Simulation summary

formula  space group  theory  remark  result
HgAs2  Pna21  HSE06  doubtful  hole mass (harmonic mean over directions) 0.326 m_e
RbLiCaTe2  I-4m2  PBEsol  -  hole mass (harmonic mean over directions) 1.000 m_e; shear modulus (Hill average) 5.43 GPa; Young's modulus (Hill average) 14.55 GPa; elastic constant C11 30.46 GPa; elastic constant C12 9.05 GPa
Zn5SSe4  I-4  PBEsol  -  hole mass (harmonic mean over directions) 0.246 m_e; shear modulus (Hill average) 29.96 GPa; Young's modulus (Hill average) 78.31 GPa; elastic constant C11 100.6 GPa; elastic constant C12 47.05 GPa
SnGe2SiO8  Immm  LDA  -  hole mass (harmonic mean over directions) 1.296 m_e